crystal & symmetry & method & result \\
\hline
monoclinic AgZnF$_{5}$ & No. 15 & r2SCAN shifted to the HSE06 gap & static index of refraction (electronic only) 2.09; high-frequency dielectric constant ε$_{∞}$ 4.37; real part of the complex refractive index at 589 nm 2.59; long-wavelength birefringence 0.742; refractive-index anisotropy at 589 nm 1.806; E$_{onset}$ (direct absorption, α = 1/μm) 1.86 eV \\
rhombohedral Cs$_{4}$Rb$_{3}$KBr$_{8}$ & No. 166 & r2SCAN+rVV10 shifted to the HSE06 gap & static index of refraction (electronic only) 1.62; high-frequency dielectric constant ε$_{∞}$ 2.61; real part of the complex refractive index at 589 nm 1.64; long-wavelength birefringence 0.002; refractive-index anisotropy at 589 nm 0.003; V$_{d}$ 38 \\
monoclinic Cu$_{3}$SbS$_{3}$ & - & r2SCAN shifted to the HSE06 gap & static index of refraction (electronic only) 2.92; high-frequency dielectric constant ε$_{∞}$ 8.55; real part of the complex refractive index at 589 nm 3.36; long-wavelength birefringence 0.192; refractive-index anisotropy at 589 nm 0.289; E$_{onset}$ (direct absorption, α = 1/μm) 2.07 eV \\
triclinic Ho$_{2}$Au$_{5}$F$_{21}$ & No. 2 & r2SCAN shifted to the HSE06 gap & static index of refraction (electronic only) 1.67; high-frequency dielectric constant ε$_{∞}$ 2.79; real part of the complex refractive index at 589 nm 1.69; long-wavelength birefringence 0.073; refractive-index anisotropy at 589 nm 0.079; V$_{d}$ 37 \\